{"formula": "*AlCl2F → *AlCl2 + *F on Ni2Al3(10-11) (Al-terminated)", "xc": "rev-vdW-DF2", "breaking Al-F bond distance at the TS [angstrom]": 3.39, "absolute value of the transition-state imaginary frequency, frozen slab [cm^-1]": 37, "net atomic Bader charges summed over the adsorbate in the transition state [e]": -1.64, "ZPE(TS) − ZPE(reactant state) [eV]": -0.02}